DFT results

crystal  symmetry  case  method  remark  substitution energy E_sub [eV]
selenium (Se)  P3₁21, No. 152  substitutional iodine atom (ISe), 1 out of 27  PW91  doubtful: it includes the strain energy of another functional's geometry  0.9
GaAl2N3  P3m1  Sn substituting for Al (site 2 of 2), 1 in 8  PBE+D3(BJ)  doubtful: it includes the strain energy of another functional's geometry  5.5
AlBAs2  R3m, no. 160  Zn on the B site, 1 of 7 replaced  DFT (PBE)  -  -1.2
Co₂Zr  Fd3̄m, No. 227  scandium incorporated on the zirconium sublattice (ScZr), 1 out of 8  DFT-LDA  -  -0.1